When K3SrCo4O8 (space group P-4) is calculated with r²SCAN+U, the largest site-resolved magnetic moment is 2.74 Bohr magnetons, the saturation magnetization is 0.05 T and the magnetic energy difference ΔE = E_other − EFM (lowest-energy other order) is -185 meV per magnetic atom.
We ran r²SCAN+U on LiCu9Fe10O20 (space group P2/m) and found that its compression modulus is 157 GPa.